Formula & Symmetry & Functional & VRH shear modulus G [GPa] & Young's modulus E in the Hill approximation [GPa] & Second-order elastic constant C$_{11}$ [GPa] & Second-order elastic constant C$_{12}$ [GPa] & Second-order elastic constant C$_{13}$ [GPa] & Second-order elastic constant C$_{33}$ [GPa] \\
\hline
InGaAl2S6 & R3 & SevenNet-l3i5 (machine-learned potential) & 29.61 & 79.88 & 143.7 & 77.41 & 52.87 & 140.9 \\